DFT results

When Ba4Bi3 in No. 220 (r2SCAN structure) is calculated with PBEsol (remark: without dispersion, so weakly bound layers or chains may lie too far apart), the product ρλ of resistivity and mean free path (constant mean free path) is 45.2 ×10⁻¹⁶ Ω m².